Calculated properties

## Al(CH3)2Cl adsorbed on Al-terminated γ-TiAl(110) precovered with 17.5 Al per nm², 1.37 nm² cell
r2SCAN+rVV10//rev-vdW-DF2 results
remark: the same calculation in rev-vdW-DF2 missed its lab check on clean surfaces; an adsorbed state may be short-lived; the slab's lower magnetic state isn't used
adsorption energy (negative if bound): -1.17 eV
change in adsorption energy from the clean surface (positive if weaker): 0.31 eV

## Cu(111) with no preadsorbed species, band of the bend of CH bonded to two C and Cu (the 5th highest in wavenumber of 8 such; one mode per cell) at the reacting site after the step RuCp2 → Ru(C5H5)* + C5H5*, 0.9 nm² cell
DFT (PBEsol) results
remark: not checked against measurements; the product may have lower forms
infrared intensity (per cell, field normal to the surface): 0.0 km/mol